Within rev-vdW-DF2, the band of the rock of CH3 bonded to N (mixed with the rock of CH3 bonded to C; rock of CH2 bonded to C and N; the higher in wavenumber of 2 such; 3 modes per cell) at the reacting site after the step Hf(NEtMe)4 → Hf(NEtMe)3* + NEtMe* on adsorbate-free Si(100) with tilted dimers in a p(2×2) arrangement (1.2 nm² cell) (remark: the product may have lower forms) is found to have an intensity-weighted centroid of the harmonic frequencies of 1186 cm⁻¹.